Simulation summary

At the optB88-vdW on rev-vdW-DF2 geometries level, an ordered monolayer of the sulfonic acid C12H26O3S (R-SO3H → RSO3* + ½ H2, R = dodecyl) on Co(0001) (clean surface) (coverage 3.17 molecules nm⁻², 1 per surface cell) (remark: not checked against measurements; uncertain by about 0.2 μB) shows a change in the ferromagnetic slab's spin moment on coating of 0.0 μB per molecule.